Calculated properties

Q: What does HSE06 give for Cu₂SeTe (I4̄2d) (remark: doubtful: it includes the strain energy of another functional's geometry)?
A: The formation energy is -0.06 eV per atom.

Q: What does SevenNet-0 (machine-learned potential) give for ZrIrGe (Pnma)?
A: The formation energy is -0.89 eV per atom.

Task: estimate the N12 result for ZnHg₂SSe₂ (Cmc2₁).
Answer: formation energy -0.32 eV per atom

Task: estimate the PBEsol result for Ti₃Ni₃Ge₂Si (P6̄2m).
Answer: formation energy -0.78 eV per atom

Task: estimate the HSE06 result for ScPdSi (P6̄m2) (remark: doubtful: it includes the strain energy of another functional's geometry).
Answer: formation energy -1.09 eV per atom

Task: estimate the r2SCAN result for CsRb₃Pb₄Br₁₂ (Im3̄m).
Answer: formation energy -1.54 eV per atom

Q: What does HSE06 give for Zr₅TiC₆ (C2/m) (remark: doubtful: it includes the strain energy of another functional's geometry)?
A: The formation energy is -0.97 eV per atom.

Task: estimate the SevenNet-l3i5+D3(BJ) (machine-learned potential) result for a sheet of TiP2O6F2 (P-3) (1 layer).
Answer: formation energy -2.57 eV per atom